Compound & Symmetry & Case & Theory & Remark & net magnetic moment μ [μB per atom] \\
\hline
FeCoNi3 & I4mm & (100) surface, 4.9 Å film & GGA-PBEsol & - & 1.30 \\
LaY2Fe9 & R-3m & - & GGA-PBEsol & - & 1.29 \\
Co2WSi2 & I4/mmm & (100) surface, 3.5 Å film & HSE12s & - & 0.97 \\
Cr1 In2 O8 Te1(010) & Cmmm, no. 65 & 6.9 Å film & HSE & - & 0.17 \\
Ni4 Rh5(101) & I4/mmm, no. 139 & 13.2 Å film & GGA-PBEsol & - & 0.34 \\
Co3 Ga2(110) & P4/mmm, no. 123 & 5.9 Å film & HSE & doubtful: the cells may be in different spin or electronic states, so their differences needn't come from the stated change & 0.96 \\
Fe4 Sn6 Y1 & - & (001)-oriented slab, about 9 Å thick (on the ordered crystal's own axes), with Ge for the outermost Sn & HISS & - & 0.95 \\
Cr2 Fe1 & Fmmm, no. 69 & - & HSE & - & 0.70 \\
Ba1 O5 Rh1 Sr2(100) & Immm, no. 71 & 7.6 Å film & optPBE-vdW & - & 0.11 \\
TiCo3 & P63/mmc & (0001) surface, 10.3 Å film & r²SCAN+rVV10 & doubtful & 0.74 \\
C1 Mn8 N1 & Fm-3m, no. 225 & - & r²SCAN & - & 2.82 \\
Fe1 Ni6(11-20) & R-3, no. 148 & 9.8 Å film & HSE & - & 1.20 \\
Nb1 O8 Ta1 Ti2 & Immm, no. 71 & - & GGA-PBEsol & - & 0.08 \\
Nb4 W3 & - & (0001)-oriented slab, about 13 Å thick ({111} on the underlying cubic axes), with V for the outermost W & mBEEF & doubtful: the result may owe much to the strain of another method's geometry & 0.25 \\
CrPd4 & - & (001) film, about 8 Å thick, with Mo for the outermost Cr & GGA-PBEsol & - & 0.34 \\
C1 Mn2 Zn1 & P63/mmc, no. 194 & - & r²SCAN & - & 1.22 \\
layered perovskite potassium tetrafluoronickelate(II) & - & (001) surface, 19.4 Å film & GGA-PBEsol & not the ground state & 0.29 \\
Fe1 Mn1 Ni2(110) & Pmmm, no. 47 & 8.1 Å film & r²SCAN & not the ground state & 1.98 \\
Ag3 Ca4 Co2 Cu1 O4 S4 & C222, no. 21 & - & HSE & doubtful & 0.33 \\
Mn1 Ni2(001) & I41/amd, no. 141 & 21.5 Å film & GGA-PBEsol & - & 1.44 \\
Co3Pd & P63/mmc & (0001) surface, 8.2 Å film & PBEsol+SOC & - & 1.44 \\
Ta3VN4 & P-6m2 & (11-20) surface, 5.8 Å film & r²SCAN & - & 0.05 \\
FeNi5 & P4/mmm & (110) surface, 6.9 Å film & GGA-PBEsol & - & 0.98 \\
Ir1 Pt1 & - & (001)-oriented slab, about 8 Å thick, with Co for the outermost Ir & DFT-LDA & - & 0.54 \\
Co2 Fe2 Mn1 & C2/m, no. 12 & - & N12 & doubtful & 0.93 \\
Fe2 Mg1 Sc3(110) & P4/mmm, no. 123 & 8.8 Å film & r²SCAN & - & 0.51 \\
As1 Mn2 Sb1 & P-6m2, no. 187 & - & HSE & - & 1.99 \\
Fe13 Si2(100) & C2/m, no. 12 & 11.3 Å film & r²SCAN & - & 2.25 \\
dicobalt carbide(110) & Pnnm, no. 58 & 12.2 Å film & BEEF-vdW & - & 0.19 \\
EuTiO3Cl & C2/m & - & PBEsol+SOC & - & 0.99 \\
Co1 Hf4 Zn1 & P4/mmm, no. 123 & - & GAM & - & 0.11 \\
Mn3 Ni1(100) & I4/mmm, no. 139 & 7.0 Å film & r²SCAN & - & 2.83 \\